Simulation summary

Formula; Space group; Case; Functional; Mean nearest-neighbor separation [Å]; Geometric slab thickness excluding atomic radii [Å]; min. internuclear distance [Å]
Ca3Sr7; P-1; (001) slab, t_film = 10.2 Å; DFT (r2SCAN); 4.123; 8.554; 4.055
KLiTe2Zn; C2/m; (100) slab, t_film = 18.0 Å; DFT-PBEsol; 2.808; 16.39; 2.565
BaSiF6; R-3m; (11-20) surface, 7.2 Å film; hybrid DFT (HSE06); 1.826; 6.038; 1.657
AlAu2Zr; Fm-3m; (110) slab, t_film = 9.3 Å; DFT (r2SCAN); 2.808; 7.243; 2.777